DFT results

With r2SCAN, we obtain for BaBO3 (space group P1) (at 4.5 GPa) a wavenumber of the lowest-lying optical phonon at the Brillouin zone centre (negative if imaginary) of 72.26 cm-1, a mean clamped-ion dielectric constant of 2.987 and a long-wavelength index of refraction (isotropic average) of 1.728.
Calculations on AuCoSe2 (space group P63/mmc) with HSE06 yield a wavenumber of the lowest-lying optical phonon at the Brillouin zone centre (negative if imaginary) of 27.33 cm-1.
With MEAM (force field), we obtain for hexagonal close-packed titanium (ε_[11$\bar{2}$0] = -0.5%, uniaxial) a wavenumber of the lowest-lying optical phonon at the Brillouin zone centre (negative if imaginary) of 169.6 cm-1.
With vdW-DF2, we obtain for MgHg4Se4Te (space group I-4m2) a wavenumber of the lowest-lying optical phonon at the Brillouin zone centre (negative if imaginary) of 10.65 cm-1.
Calculations on Ge1 Ti1 V1 (space group I4/mmm, No. 139) (ε_[100] = -0.5%, uniaxial) with PBEsol yield a wavenumber of the lowest-lying optical phonon at the Brillouin zone centre (negative if imaginary) of 131.7 cm-1.
Calculations on Al2PtPd (space group P4/mmm) with MACE-MPA-0 (machine-learned potential) yield a wavenumber of the lowest-lying optical phonon at the Brillouin zone centre (negative if imaginary) of 75.14 cm-1.
With MACE-MPA-0 (machine-learned potential), we obtain for Cu2 Fe1 Ga4 (space group I4/mmm, No. 139) (-1% equibiaxial strain in (100)) a wavenumber of the lowest-lying optical phonon at the Brillouin zone centre (negative if imaginary) of 34.34 cm-1.
With MACE-MPA-0 (machine-learned potential), we obtain for As2 B4 In1 P3 (space group R3m, No. 160) (remark: doubtful: it relaxed to a cell whose proportions differ from the given one's by over 8%) a wavenumber of the lowest-lying optical phonon at the Brillouin zone centre (negative if imaginary) of 43.92 cm-1.
Calculations on D03 Fe$_{3}$Ga (at p = 6 GPa) with PBEsol yield a wavenumber of the lowest-lying optical phonon at the Brillouin zone centre (negative if imaginary) of 226.5 cm-1.
With PBEsol, we obtain for Bi1 Fe1 La3 (space group R3m, No. 160) (+1% equibiaxial strain in (0001)) a wavenumber of the lowest-lying optical phonon at the Brillouin zone centre (negative if imaginary) of -46.75 cm-1.
Calculations on Ag1 Cl5 Li4 (space group R3m, No. 160) (same cell size and shape as Li$_{4}$AgBr$_{5}$) with r2SCAN yield a wavenumber of the lowest-lying optical phonon at the Brillouin zone centre (negative if imaginary) of 27.29 cm-1, a mean clamped-ion dielectric constant of 2.404, a long-wavelength index of refraction (isotropic average) of 1.550 and a Δn (n$_{e}$ − n$_{o}$) of -0.009.
With PBEsol, we obtain for ordered LaHg$_{0.75}$Zn$_{0.25}$ (space group P4/mmm, No. 123) (at p = 8 GPa) a wavenumber of the lowest-lying optical phonon at the Brillouin zone centre (negative if imaginary) of 44.93 cm-1.
Calculations on Pt1 V4 Zn1 (space group P4/mmm, No. 123) with HSE06 yield a wavenumber of the lowest-lying optical phonon at the Brillouin zone centre (negative if imaginary) of 55.47 cm-1.
Calculations on cubic titanium monocarbide (ε_[111] = -1%, uniaxial) with HSE06 yield a wavenumber of the lowest-lying optical phonon at the Brillouin zone centre (negative if imaginary) of 526.2 cm-1.
With PBEsol, we obtain for LiBa4CuC2O10 (space group I-42m) a wavenumber of the lowest-lying optical phonon at the Brillouin zone centre (negative if imaginary) of 56.83 cm-1, a mean clamped-ion dielectric constant of 4.042 and a long-wavelength index of refraction (isotropic average) of 2.010.
Calculations on Ag1 Ba1 La1 S3 (space group Cmcm, No. 63) (ε_[001] = +1.5%, uniaxial) with MACE-MPA-0 (machine-learned potential) yield a wavenumber of the lowest-lying optical phonon at the Brillouin zone centre (negative if imaginary) of 41.54 cm-1.
Calculations on Au1 Ca1 (space group Cmcm, No. 63) with HSE06 yield a wavenumber of the lowest-lying optical phonon at the Brillouin zone centre (negative if imaginary) of 59.99 cm-1.
Calculations on Zr2RuSi2 (space group P4/mbm) with PBEsol yield a wavenumber of the lowest-lying optical phonon at the Brillouin zone centre (negative if imaginary) of 67.44 cm-1, a basal-plane resistivity due to electron-phonon scattering at 300 K of 53.13 μΩ cm, a c-axis electron-phonon resistivity at 300 K of 39.21 μΩ cm, an electron-phonon interaction constant lambda of 0.262 and a mean free path l$_{e}$ of conduction electrons at 300 K of 7.375 nm.
Calculations on Hg1 K1 O2 Rb1 (space group I4mm, No. 107) with PBEsol yield a wavenumber of the lowest-lying optical phonon at the Brillouin zone centre (negative if imaginary) of 64.01 cm-1, a mean phonon thermal conductivity κ$_{ph}$ at a temperature of 300 K of 1.529 W m-1 K-1, a phonon thermal conductivity perpendicular to the c-axis at 300 K of 1.345 W m-1 K-1, a lattice thermal conductivity in the c direction at 300 K of 1.896 W m-1 K-1 and an isotopically pure lattice thermal conductivity κ$_{pure}$ at 300 K, averaged over x, y and z of 1.532 W m-1 K-1.
With r2SCAN, we obtain for BaMg2O3 (space group Immm) (+1.6% biaxial strain in the (100) plane) a wavenumber of the lowest-lying optical phonon at the Brillouin zone centre (negative if imaginary) of 108.7 cm-1, a mean phonon thermal conductivity κ$_{ph}$ at a temperature of 300 K of 9.124 W m-1 K-1 and an isotopically pure lattice thermal conductivity κ$_{pure}$ at 300 K, averaged over x, y and z of 9.300 W m-1 K-1.
Calculations on ordered Hf$_{0.5}$Ti$_{0.5}$O$_{2}$ (space group P2$_{1}$/m, No. 11) with PBEsol yield a wavenumber of the lowest-lying optical phonon at the Brillouin zone centre (negative if imaginary) of 19.67 cm-1.
With PBEsol, we obtain for Bi2 Cd1 Si1 (space group I$\bar{4}$2d, No. 122) (uniaxial strain ∥ [100]: +2%, transverse dimensions constant) a wavenumber of the lowest-lying optical phonon at the Brillouin zone centre (negative if imaginary) of 14.93 cm-1.
Calculations on As3 B2 Ga4 Sb3 (space group P3m1, No. 156) (+0.5% equibiaxial strain in (0001)) with r2SCAN yield a wavenumber of the lowest-lying optical phonon at the Brillouin zone centre (negative if imaginary) of 35.30 cm-1.
With r2SCAN, we obtain for Ge3Si (space group Pmma) (+1.5% biaxial strain in the (010) plane) a wavenumber of the lowest-lying optical phonon at the Brillouin zone centre (negative if imaginary) of 75.88 cm-1.